Within LAK on r²SCAN geometries, a Zn atom (neighbours O at 1.85, 1.97 and 2.02 Å; nearest metal Zn at 2.97 Å; 4.24 Å from the defect) at an O vacancy holding one H (charge 0; as H on metal; the missing O was bonded to 1 In and 2 Ga; nearest metals Ga at 1.7 Å, In at 2.3 Å, Ga at 2.5 Å, Ga at 3.5 Å and Zn at 3.6 Å) in reduced-density amorphous InGaZnO$_{4}$ (ρ = 5.53 g cm⁻³) (remark: a learned potential made the glass; it may ionize in a larger cell; this form is never the stable one in HSE06) is found to have a s-orbital spin population in the atom's PAW sphere of 0.025 electrons, a n$_{p}$↑ − n$_{p}$↓ within the atomic PAW sphere of 0.032 electrons and a d contribution to the atomic spin moment inside the PAW sphere of 0.013 electrons.